[HSE06] C₇H₅CuN₃O₂ (Pnma, no. 62): calculated smallest direct band-gap energy E_g,dir = 3.50 eV
[r2SCAN] Rb₂LiPdF₆ (I4/mmm, no. 139): hole eff. mass (ab plane) = 11 m₀, hole eff. mass (c direction) = 3.2 m₀